According to r2SCAN+SOC, NbAu2 (space group Cmcm) has an average DOS within approximately ±0.4 eV of the Fermi level of 0.542 states/eV per atom.
According to r2SCAN+D4, Cd at the Zn position in SrCa₂Zn₂ (space group P4/mbm, no. 127) (substitution level 1/12) has an average DOS within approximately ±0.4 eV of the Fermi level of 0.724 states/eV per atom.
At the hybrid DFT (HSE06) level, Cu at the Pt position in ZrPtSi (space group P6₃mc, no. 186) (substitution level 1/12) shows an average DOS within approximately ±0.4 eV of the Fermi level of 0.226 states/eV per atom.
At the MS-B86bl level, a neutral Sb vacancy in Sc₅Si₂Sb (space group Fmmm, no. 69) (cell size N_atoms = 32) shows an average DOS within approximately ±0.4 eV of the Fermi level of 1.163 states/eV per atom.